First-principles data

* orthorhombic ordered Ba0.25Sr0.75HN (Imm2, No. 44): r2SCAN avg. distance from Ba to its 10 NNs 2.780 Å